compound, space group, system, theory, remark, result
Cr2Pt2AgAu3, Fmmm, -, r2SCAN, -, "near-Fermi-level density of states (DOS, window half-width ≈ 0.2 eV) 0.498 states/eV per atom; spin polarisation near the Fermi level 73.44 %; VRH shear modulus G 50.81 GPa; Hill-averaged Young's modulus 137.9 GPa; largest on-site spin moment 3.835 Bohr magnetons; Hill-averaged Poisson ratio 0.357"
C20H12As4S4, C2/c, -, LDA, doubtful, effective mass of electrons 2.27 mₑ
GdScSi, I4/mmm, -, PET-OMat-S (machine-learned potential), -, heat of formation -0.6 eV atom⁻¹
NiPdGe₂, P2₁/m, external pressure of 12 GPa, r2SCAN, -, lattice constant a 5.439 Å; lattice parameter b 3.429 Å; unit-cell edge length c 5.896 Å; mass density 9.374 g/cm³; mean distance to the closest neighbouring atom 2.351 Å; shortest Pd–X distance (X in the first shell) 2.459 Å